At the LDA level, Ba2CuO3 [Immm] ((001) biaxial strain, ε = -2.4%) shows a DOS within ~0.2 eV of EF of 0.120 states/eV per atom.
At the PBEsol level, B2 NiGa [Pm-3m] shows a DOS within ~0.2 eV of EF of 0.433 states/eV per atom and an average Fermi velocity of 6.892 10⁵ m/s.
At the MS2 level, CoNi5 [C2/m] shows a DOS within ~0.2 eV of EF of 0.387 states/eV per atom, a spin polarization P close to the Fermi level of -24.13 % and a largest atomic spin magnetic moment of 1.794 μ_B.
At the r2SCAN+D3(BJ)-ATM+SOC level, V5W2 [R-3m] shows a DOS within ~0.2 eV of EF of 1.178 states/eV per atom.
At the PBEsol level, ZrV2S [Cmcm] shows a DOS within ~0.2 eV of EF of 0.573 states/eV per atom, a modulus of rigidity (Hill average) of 107.5 GPa, an E_VRH of 270.0 GPa, a VRH Poisson's ratio of 0.256, a longitudinal acoustic velocity (polycrystalline average) of 7.090 km s⁻¹ and a transverse sound velocity vt of the polycrystalline aggregate of 4.060 km s⁻¹.
At the mBEEF level, Ba2IrPdO6 [Fm-3m] (using the Ba2IrNiO6 cell parameters) shows a DOS within ~0.2 eV of EF of 1.284 states/eV per atom.
At the r2SCAN level, Zr2Mo2CrC5 [R3m] (-2% uniaxial strain along [0001]) (remark: doubtful: the average over energy may be far from the value at the Fermi level itself, and can even change the other way) shows a DOS within ~0.2 eV of EF of 0.250 states/eV per atom.
According to r2SCAN, HfPdCu [I4mm] ((110) biaxial strain, ε = -0.5%) has a DOS within ~0.2 eV of EF of 0.358 states/eV per atom, an average Fermi velocity of 5.367 10⁵ m/s, a strain energy of 0.916 meV/atom and a mean biaxial stress (tension positive) of -1.859 GPa.
At the PBEsol+SOC level, NaDySSe [R3m] shows a DOS within ~0.2 eV of EF of 1.383 states/eV per atom, a largest atomic spin magnetic moment of 4.663 μ_B and a maximum absolute local orbital moment of 2.990 μ_B.
At the BLYP level, TaW6Ru [P4/mmm] shows a DOS within ~0.2 eV of EF of 0.737 states/eV per atom.
According to rSCAN, NbRhAl5 [P4/mmm] has a DOS within ~0.2 eV of EF of 0.424 states/eV per atom.
At the r2SCAN level, Pd2Cu3In3 [P-62m] shows a DOS within ~0.2 eV of EF of 0.204 states/eV per atom.
At the N12 level, Al4Fe2IrRh [P4/mmm] shows a DOS within ~0.2 eV of EF of 0.657 states/eV per atom.
According to LDA, MoP2 [C2/m] (uniaxial strain ε = +1.2% along [001]) has a DOS within ~0.2 eV of EF of 0.209 states/eV per atom, a strain energy of 2.004 meV/atom and a longitudinal stress in uniaxial tension (+) or compression (−) of 3.912 GPa.
According to HSE06, HfMoWN3 [Imm2] (at 2.5 GPa) has a DOS within ~0.2 eV of EF of 0.372 states/eV per atom.
At the WC level, LuZnSn2 [P4/nmm] shows a DOS within ~0.2 eV of EF of 0.411 states/eV per atom.